Calculated properties

At the r²SCAN level, Sc6Ru7Ga16 in #225 shows an incompressibility of 132 GPa. At the r²SCAN level, FeBe5 in #216 shows a magnetic moment per atom of 0.00 μB per atom. At the r²SCAN level, La3Co7Al2 in #166 shows an Al 3p electron count per atom (filled states) of 2.3 and a DOS-weighted average of E − EF over occupied Al 3p states of -3.25 eV. At the r2SCAN+rVV10 shifted to the HSE06 gap level, Tc2Br3F3 in P2/c shows a calculated absorption onset relative to the band gap of 0.04 eV, a lowest photon energy with direct absorption coefficient α_dir ≥ 10 μm⁻¹ of 2.58 eV, a coefficient of direct absorption for 589 nm light of 0.00 per μm and a photovoltaic efficiency limit of a 0.5 μm film from direct optical transitions of 11.4 %. At the r²SCAN level, Pd2HfSn in #59 shows an interband imaginary permittivity ε″ at 3 eV of 14 and an interband imaginary permittivity ε″ at 5 eV of 13. At the r²SCAN level, MgGa2Al6 in #12 shows an unscreened intraband plasma energy of 9.54 eV, a minimum principal-axis bare plasma energy ħω_p,min of 9.19 eV, a lowest plasmon energy of 14.90 eV, a localised surface plasmon Q factor (−ε1/ε2) for 633 nm light of 1.8, a fraction of incident sunlight absorbed by an opaque specimen of 10 % and a T_lum (film thickness 10 nm) of 8 %. At the r²SCAN level, Cs3K(SeO3)2 in #164 shows an energy above the convex hull of 0.0 meV/atom, a cohesive energy Ec of 3.69 eV atom⁻¹ and a ρ_calc of 4.11 g/cm³. At the r²SCAN level, Ta2CrMn in #225 shows a lightness in the CIE L*a*b* color space of 79, a color coordinate a* of 1, a CIELAB b* of -3 and a chroma in the CIE L*a*b* colour space of 3. According to r2SCAN+rVV10, Pb2IBrF2 in #99 has an in-plane (ab) electron effective mass of 0.38 m0 and a c-axis electron effective mass of 0.42 m0. At the r²SCAN level, MgRhAu2 in #139 shows a calculated SOC-corrected band gap of 0.00 eV. At the r²SCAN level, Li2HgSiO4 in #121 shows a me* of 0.37 m0. At the r²SCAN level, Ti3Fe2 in #123 shows an intensity reflection coefficient at 450 nm of 57 %, an intensity reflection coefficient at 550 nm of 58 %, an intensity reflection coefficient at 633 nm of 57 % and an intensity reflection coefficient at 650 nm of 56 %. At the r²SCAN level, BaAm2Si2S8 in #9 shows a calculated band gap Eg of 0.20 eV. According to r²SCAN, Sc6C2O in C2/m has a shear elastic modulus of 57.6 GPa, a modulus of elasticity of 144 GPa, a Poisson ratio (ν) of 0.25, a ρ_calc of 3.41 g/cm³, a B of 93.6 GPa and a universal elastic anisotropy (AU) of 1.4. According to r2SCAN+rVV10, Tl3TiSb3S8 in #166 has an energy above the convex hull of 40 meV/atom, a cohesive energy Ec of 3.60 eV atom⁻¹, a ρ_calc of 5.53 g/cm³ and a DFT+SOC formation energy of -0.563 eV atom⁻¹. According to r2SCAN+rVV10, CsTlSb in #2 has an unscreened plasma frequency of 0.33 eV, a √⟨v_F²⟩ of 3.00 ×10⁵ m/s, a smallest intraband plasma frequency of 0.16 eV, a plasma frequency along the direction where it is highest of 0.52 eV and a ρ0λ along the best axis of 689 ×10⁻¹⁶ Ω m².